Calculated properties

PBEsol on r2SCAN geometries run on HfB2 (space group P6/mmm), Fe migration by the vacancy mechanism, on Hf's site, paired with a vacancy of Hf (remark: not checked against measurements; an upper bound; activation energies built on it missed their lab check) finished: in-plane migration barrier, (001) plane = 5.11 eV, highest saddle-point energy for solute jumps, relative to the most stable solute–vacancy pair = 2.24 eV
HSE06 run on gallium zinc oxide (amorphous, 2 Ga per 1 Zn), interstitial H (charge 0; as H on metal; nearest metals Zn at 1.7 Å, Ga at 1.9 Å, Ga at 2.6 Å, Zn at 2.8 Å and Ga at 3.4 Å) (remark: not checked against measurements; a learned potential made the glass; the structure isn't a minimum in HSE06) finished: −U/2 with U = E(q+1) + E(q−1) − 2E(q), positive if this form is never stable, counting only the hydride at -1 = 2.10 eV
G0W0@ωB97X-D3(BJ)//ωB97X-D3(BJ) run on gaseous Sb(OEt), name: ethoxoantimony (remark: not checked against measurements) finished: IE of occupied level 13, numbered from the top with degenerate levels merged = 17.0 eV, IE of occupied level 14, numbered from the top with degenerate levels merged = 17.6 eV, IE of occupied level 15, numbered from the top with degenerate levels merged = 20.5 eV, IE of occupied level 16, numbered from the top with degenerate levels merged = 24.1 eV, IE of occupied level 17, numbered from the top with degenerate levels merged = 30.3 eV
r2SCAN+rVV10 run on bare a-Al2O3, etch step COF2(g) → COF (on 1 Al and 1 O) + F (on 1 Al), with the surface's O-Al parted (COF2 breaking its C-F bond), 1.11 nm² cell (remark: not checked against measurements; one patch of a glass that a learned potential made; the path starts from an adduct; the saddle covers only a later part of the step) finished: activation energy from the adsorbed state = 0.03 eV, barrier height relative to the separated reactants = -1.76 eV
PBEsol on rescaled r2SCAN geometries run on NbAl3 (space group I4/mmm), B trapped at a vacancy of Al, the lowest of the inequivalent Al sites, B next to 4 Nb and 8 Al, including the vacancy's formation, B taken from α-rhombohedral B, removed Al referred to the pure element (remark: not checked against measurements) finished: dissolution energy neglecting zero-point vibrations = 1.82 eV
PBEsol on HSE06 geometries run on alpha-quartz silicon dioxide, Si-site Os, charge -1, spin 3/2, about C2 symmetry, nucleus: Os with 4 O at 1.93 to 1.94 Å, part of the defect and with the most spin (remark: transition-metal guests' couplings missed their lab check; much of the isotropic part may be the PAW potential's error; the PAW potential made test molecules' isotropic parts too large; the orbital term is left out, and may be large; the isotropic part lacks core polarization) finished: ¹⁸⁹Os isotropic hyperfine coupling constant = -211 MHz
r2SCAN+rVV10 run on individual Re adatom on monolayer graphene (remark: this method missed its lab check on barriers; functionals disagree on its spin) finished: minimum activation energy for surface diffusion by hopping = 0.000 eV
PBEsol on HSE06 geometries run on hafnium orthosilicate (space group I41/amd, no. 141), Si-site P neighboring O-site N, charge -1, spin 1/2, about C1 symmetry, nucleus: O with 1 Si at 1.61 Å and 2 Hf at 2.18 to 2.19 Å, 2.19 Å from the atom with the most spin, the lower in isotropic coupling's size of 2 such (remark: this charge is never the stable one; not a gapped ground state in this method) finished: ¹⁷O hyperfine coupling (Axx + Ayy + Azz)/3 = 5.67 MHz, uniaxial hyperfine constant b of the oxygen-17 nucleus (A∥ = a + 2b) = -0.79 MHz, spin density integrated over the atom's Voronoi cell = 0.029 electrons
PBEsol on r2SCAN geometries run on tungsten mononitride (space group Pm-3m, no. 221), interstitial Os (remark: not checked against measurements; a lower, disordered structure isn't counted; a lower resting form isn't counted; it pushes an atom of W off its site) finished: solution energy of Os relative to bulk Os = 2.07 eV
ωB97X-D3(BJ) run on the transition state of the gas-phase protolysis MoO2(NH2)Cl + NH3 → MoO2(NH2)2 + HCl, singlet path finished: magnitude of the imaginary wavenumber = 614 1/cm, Hirshfeld fragment charge (first reactant) = -0.10 e
optB88-vdW//rev-vdW-DF2 run on reaction MoH(NH3)Cp2* → Mo(NH3)Cp2* + H* on Mo/N-terminated β-Mo2N(001) (remark: the same calculation in rev-vdW-DF2 missed its lab check; an adsorbate's ring lies on the surface, and has nearly left its metal) finished: activation barrier relative to the adsorbed reactant = 0.22 eV
BEEF-vdW on rev-vdW-DF2 geometries run on bare TiN(100), ordered monolayer of the sulfonic acid C8H18O3S (R-SO3H → RSO3* + ½ H2, R = octyl), 3.74 molecules per nm², 1 per cell (remark: not checked against measurements) finished: energy change per molecule on reaction of the gas with the uncoated surface (negative if energy is released) = -2.66 eV, work function of the unfunctionalized surface = 3.15 eV
r2SCAN run on gallium zinc oxide (amorphous, 1 Ga per 2 Zn), Zn atom (bonded to 4 O; 3.79 Å from the defect) at interstitial H (charge -1; as H on metal; nearest metals Zn at 1.6 Å, Zn at 1.6 Å, Ga at 3.0 Å, Zn at 3.5 Å and Zn at 3.6 Å) (remark: such values missed their lab check; a learned potential made the glass; usually not the lowest form at this charge; includes a lasting rearrangement of the glass) finished: zinc-67 quadrupolar coupling C_Q = 22.7 MHz, η (EFG) = 0.43
PBEsol run on cubic boron nitride, vacancy-mediated O diffusion on the N sublattice, path: the lowest for long-range travel, charge +2 (remark: the pair may not be bound; a rival form or path lies close; not checked against measurements) finished: lowest principal value of the elastic dipole difference, saddle point minus orientation-averaged ground state (positive = expansive) = -11.6 eV, ΔP2 (ΔP1 ≤ ΔP2 ≤ ΔP3), principal values of the saddle-point elastic dipole minus the orientation-averaged ground-state dipole, positive = expansive = 10.6 eV, highest principal value of the activation elastic dipole tensor (saddle point minus orientation-averaged ground state, positive for expansion) = 32.4 eV
r2SCAN+rVV10 run on clean Ru(0001), gain peak (mostly the rock of CH3 bonded to N; the lower in wavenumber of 2 such) in the infrared difference spectrum (after less before, reacting groups only, field normal to the surface, 20 cm-1 line width) of the step Ti(NMe2)4 → Ti(NMe2)3* + NMe2*, 1.0 nm² cell (remark: such values missed their lab check in r2SCAN+rVV10; the product may have lower forms) finished: ω_harm = 1135 1/cm
r2SCAN run on amorphous In-Ga-Zn-O (In:Ga:Zn = 1:2:1), Ga atom (neighbours O at 1.87, 1.87, 1.89, 2.01 and 2.16 Å; nearest metal Zn at 2.83 Å; 2.48 Å from the defect) at an O vacancy (charge +2; the missing O was bonded to 2 Ga and 1 Zn; nearest metals Ga at 2.5 Å, Zn at 2.7 Å, Ga at 2.7 Å, Ga at 2.9 Å and Ga at 3.1 Å) (remark: such values missed their lab check; a learned potential made the glass) finished: C_Q (e²qQ/h) of ⁷¹Ga = 31.9 MHz, η (EFG) = 0.69
r2SCAN run on amorphous In-Ga-Zn-O (In:Ga:Zn = 5:1:6), O atom (bonded to 2 In and 2 Zn; 3.25 Å from the defect) at an O vacancy (charge +2; the missing O was bonded to 4 Zn; nearest metals Zn at 2.0 Å, Zn at 2.1 Å, Zn at 2.1 Å, Zn at 2.3 Å and Ga at 3.3 Å) (remark: such values missed their lab check; a learned potential made the glass) finished: oxygen-17 quadrupolar coupling C_Q = 1.04 MHz, η (EFG) = 0.62
RPBE//r2SCAN+rVV10 run on Ge(110):H, reaction Si2H6(g) + H* → Si2H5* + H2(g) (exchange with a surface group; the molecule's Si atom gives one of its own H atoms to the leaving group, and takes the surface's) at a surface Ge atom, 1.36 nm² cell (remark: not checked against measurements) finished: activation energy from the adsorbed state = 2.08 eV, transition state energy with respect to the isolated reactants = 2.21 eV, backward barrier from the adsorbed products = 2.16 eV, overall barrier height, largest energy difference between any state and a later, higher one, counting desorption = 2.21 eV
HSE06 run on hafnium zirconate (space group Pc, no. 7), Hf-site Ta neighboring Hf-site La, polar orthorhombic phase, Hf and Zr in alternate (001) planes, charge -1, spin 1/2, about C1 symmetry, nucleus: Zr with 7 O at 2.04 to 2.26 Å, 3.45 Å from the atom with the most spin (remark: hardly checked against measurements for such a metal; the isotropic part lacks core polarization) finished: ⁹¹Zr anisotropic hyperfine coupling constant b (A∥ = a + 2b) = -0.45 MHz
HSE06 on r2SCAN+rVV10 geometries run on Ba-Ta co-doped m-Hf0.5Zr0.5O2 (P21/c), 6.25 cat% Ba and 12.5 cat% Ta, stress-free, one quasi-random Hf13Zr13Ta4Ba2O64 cell (remark: not checked against measurements; the monoclinic phase is strongly distorted) finished: HOMO offset relative to the polar orthorhombic Pca2_1 phase, with levels aligned at the anions = -0.21 eV, lowest unoccupied level relative to that of the polar Pca21 phase, aligned at the anions = 0.14 eV
r2SCAN run on monoclinic zirconium oxide, interstitial O, net spin 0 μB at charge +2 and 1 μB at charge +1 (remark: one charge is never the lowest (negative U); this method missed its lab check) finished: double donor level (+2/+1) above Ev = 0.14 eV, double donor level (+2/+1) below Ec = 4.01 eV
HSE06 run on N_O substitutional defect near the Al2O3/Al0.25Ga0.75N(0001) interface, 0.7 Å into the amorphous Al2O3 from interface 1, the Ga face, (0001), of Al0.25Ga0.75N against Al2O3, at a site bonded to 2 Al + 1 Ga (remark: one site in one model; this method missed its lab check; includes rebonding) finished: mass-weighted distortion ΔQ (+1/0) = 5.6 amu^½ Å
r2SCAN on HSE06 geometries run on wurtzite gallium(III) nitride (space group P63mc, no. 186), Ga-site Pd, charge +1, spin 1, about C3v symmetry, nucleus: Ga with 4 N at 1.93 to 2.00 Å, 3.23 Å from the atom with the most spin, mean of 3 alike finished: CQ(⁶⁹Ga) = 16.2 MHz, spin density integrated over the atom's Voronoi cell = 0.005 electrons
r2SCAN run on amorphous In-Zn oxide (In:Zn = 2:1), 12 O atoms (those within 4 Å of the defect) at interstitial H (charge -1; as H on metal; nearest metals Zn at 1.6 Å, Zn at 2.4 Å, In at 2.7 Å, In at 3.3 Å and In at 3.4 Å) (remark: not checked against measurements; a learned potential made the glass; usually not the lowest form at this charge; without the cell's charged background, about 0.2 eV higher per unit of positive charge) finished: average initial-state O 1s core-level binding energy shift relative to the same atoms in the defect-free structure = -0.13 eV
BEEF-vdW on rev-vdW-DF2 geometries run on bare θ-TaN(0001), ending in Ta, ordered monolayer of the phosphonic acid C18H39O3P (R-PO(OH)2 → RPO3H* + ½ H2, R = octadecyl), 4.48 molecules per nm², 1 per cell (remark: not checked against measurements) finished: work function of the unfunctionalized surface = 5.26 eV
r2SCAN+rVV10 run on amorphous HfO2 bearing 6.7 OH groups per square nanometer, O atom (bonded to C and Ti) of intact adsorbed Ti(OMe)4, coverage 0.84 per nm² (remark: one small patch, and a learned potential made the glass; a bond of the surface opens) finished: bond distance R(O–C) = 1.40 Å, bond distance R(O–Ti) = 1.80 Å, height above the topmost non-hydrogen atom of the adsorbate-free surface = 0.9 Å
LAK on r2SCAN geometries run on amorphous In-Ga-Zn-O (In:Ga:Zn = 1:1:2), O atom (bonded to 1 In, 1 Ga and 2 Zn; 2.81 Å from the defect) at an O vacancy (charge 0; the missing O was bonded to 1 In and 2 Zn; nearest metals Zn at 1.6 Å, Zn at 1.6 Å, In at 2.1 Å, Zn at 2.8 Å and In at 3.0 Å) (remark: such values missed their lab check; a learned potential made the glass; the sign means little, as η is near 1) finished: oxygen-17 quadrupolar coupling C_Q = -3.31 MHz
RPBE//rev-vdW-DF2 run on reaction HfCp(NH)Cl3* + H* → HfCp(NH)Cl2* + HCl* on Hf/N-terminated HfN(100) (remark: only an estimate, as no saddle converged; a reactant or product has no intact minimum) finished: activation energy relative to the separately adsorbed reactants = 3.47 eV
r2SCAN run on zinc-blende GaP (space group F-43m), vanadium (V, which isn't a vacancy) on Ga's site, in its lowest form at each charge (remark: not checked against measurements) finished: acceptor level (0/−1) above Ev = 1.48 eV, pressure coefficient of ε(0/-1) − EV = 5 meV/GPa, pressure coefficient of EC − ε(0/-1) = -24 meV/GPa
RPBE run on elemental iron (space group Im-3m, no. 229), Cl–vacancy complex, ferromagnetic, vacancies in equilibrium, under 1 bar each of HCl and H2, if no compound forms (remark: not checked against measurements) finished: log₁₀ ceq (dissolved Cl atoms per host atom, T = 100 °C) = -51.1, log₁₀ ceq (dissolved Cl atoms per host atom, T = 400 °C) = -29.7, log₁₀ ceq (dissolved Cl atoms per host atom, T = 800 °C) = -19.6
PBEsol ΔSCF on r2SCAN+rVV10 geometries run on amorphous InGaZnO4 bearing 6.9 OH groups per square nanometer, N atom (in C6H18N3Ta; bonded to 2 C and Ta; N-C 1.46 Å, N-Ta 1.94 Å) of the adsorbed product of the step O-H* + O-Ta(NMe2)4* → (O)2Ta(NMe2)3* + HNMe2 (earlier: Ta(NMe2)5 binds at O-H and loses NMe2 as HNMe2), coverage 0.86 per nm² (remark: not checked against measurements; one small patch, and a learned potential made the glass; the surface is metastable, as it has a lower form; the product may have lower forms) finished: N 1s BE shift, ref. N bonded to 2 C and Ta in gaseous Ta(NMe2)5, averaged over 5 such atoms = 0.93 eV
r2SCAN+rVV10//rev-vdW-DF2 run on elementary step HI* → H* + I* on the Si-terminated TaSi2(10-12) surface bearing 7.9 pre-adsorbed Si per nm², 1.53 nm² cell (remark: the same calculation in rev-vdW-DF2 missed its lab check on clean surfaces' barriers; the surface itself rearranges) finished: activation barrier for the back reaction starting from separately adsorbed products = 1.32 eV